First-principles data

1. Gd2WO6 [P212121]: r2SCAN meta-GGA (remark: the magnetic order is undecided) largest local moment 6.87 Bohr magnetons, net magnetization 0.00 T, ferromagnetic stabilization energy relative to the lowest competing magnetic order -1 meV per magnetic atom
2. N8O16AuAs7F48 [P-1]: r2SCAN+rVV10 net magnetic moment μ 0.0 μB/atom
3. AlCo2Fe2 [I4/mmm]: r2SCAN meta-GGA calculated bandgap 0.0 eV
4. GaHf3C2 [P63/mmc]: r2SCAN meta-GGA surface energy of the most stable facet and termination 1.99 J m-2, electron work function for the energetically most favorable surface orientation and termination 4.51 eV
5. PaCsO3(100) [Pm-3m]: the study of adsorption in HSE06+D4 (starting from r2SCAN's structures) ΔE_ads(CO) at the HSE06-D4 level -0.46 eV
6. RuSb [Pnma]: DFT (PBEsol) shear modulus G 56 GPa, E-modulus 152 GPa
7. ZrMn8Ca8Si7O32 [Cm]: HSE06 hybrid DFT ρ_calc 3.55 g/cc, energy relative to the most stable decomposition products 29 meV atom⁻¹
8. Ga3NiMg3 [C2/m]: r2SCAN meta-GGA ρ_calc 4.53 g/cc, energy relative to the most stable decomposition products 33 meV atom⁻¹, cohesive energy of the solid 2.84 eV/atom, N(EF) 0.33 per eV per atom
9. TaSbO4 [P-1], (001) surface: r2SCAN meta-GGA (remark: perhaps lowered by a distortion) surface energy 0.6 J m-2
10. Pt7Rh16Y [Cm]: r2SCAN meta-GGA ΔEf -0.1 eV/atom
11. molybdenum mononitride (MoN) [P63/mmc], (10-10) slab: DFT (PBEsol) surface energy 2.3 J m-2
12. ScAsTe [Pnma]: HSE06 hybrid DFT volume per atom 22 Å³ per atom
13. CrFeLaCaO6 [Pc]: r2SCAN meta-GGA net magnetic moment μ 0.0 μB/atom
14. Lu12Y11AgO48(010) [Cm]: r2SCAN meta-GGA surface energy 1.5 J m-2
15. Fe7Ni2 [P-3m1]: r2SCAN meta-GGA ρ_calc 8.10 g/cc, energy relative to the most stable decomposition products 23 meV atom⁻¹, cohesive energy of the solid 4.70 eV/atom, N(EF) 0.57 per eV per atom
16. TiRb2TeO6 [R3]: r2SCAN meta-GGA calculated bandgap 2.8 eV
17. Sn3LiTe4(001) [I4/mmm]: r2SCAN meta-GGA molecular NH3 adsorption energy (DFT, r2SCAN) -0.61 eV
18. Zn2CdS3 [Cmc21]: r2SCAN+rVV10 bulk modulus 75 GPa
19. V24AlBi7O72 [C2]: r2SCAN meta-GGA net magnetic moment μ 0.0 μB/atom
20. AlNd4Se3 [I4/mmm]: r2SCAN+rVV10 volume per atom 27 Å³ per atom
21. BaCu2GeS4 [P3121]: the study of doping limits (r2SCAN, against HSE06's band edges) n-type doping limit below the conduction band minimum 1.04 eV, p-type Fermi level limit above Ev 0.17 eV
22. Ga3InAs4 [P-43m]: QSGW minimum direct band gap (QSGW) 1.27 eV; vs experimental value: In0.25Ga0.75As (alloy, F-43m): band gap 1.18 eV (film, strained on GaAs, optical measurement)
23. ScPd2In4 [P4/mmm]: r2SCAN meta-GGA bulk modulus 94 GPa
24. Sn8Ge15RuO48(11-1) [P1]: r2SCAN meta-GGA surface energy 0.9 J m-2
25. YFe2Al [Pmma]: r2SCAN meta-GGA particle elongation (Gibbs–Wulff construction) 1.07, flatness of the equilibrium crystal shape 1.38, area fraction of the dominant facet family in the Wulff shape 32 %, weighted surface energy of the Wulff shape 1.52 J m-2, ΔEf (5 nm particle) -0.022 eV/atom, sphericity (Wulff construction) 0.92
26. layered hexagonal MoMgN2: HSE06 hybrid DFT calculated minimum vertical gap between the valence and conduction bands 2.38 eV
27. In7Pd2Ho(116) [I4/mmm]: r2SCAN meta-GGA (remark: on (116), with the saddle 0.24 eV below the gas) kinetic barrier to dissociative adsorption of H2S gas with the r2SCAN meta-GGA 0.00 eV
28. HoGeSi [Cmcm], (151) surface: DFT-LDA surface energy 1.2 J m-2
29. Ni3MgO4 [Pm-3m]: r2SCAN+U net magnetic moment μ 0.0 μB/atom
30. WRu3 [P63/mmc], neutral Ru vacancy: r2SCAN meta-GGA change in total cell magnetization due to one vacancy 0.00 Bohr magnetons
31. Bi4Te5S(40-1) [Cm]: r2SCAN+rVV10 surface energy 0.3 J m-2
32. Cs2TeOF4 [Cmcm]: HSE06 hybrid DFT calculated minimum vertical gap between the valence and conduction bands 6.74 eV, calculated SOC-corrected band gap 6.60 eV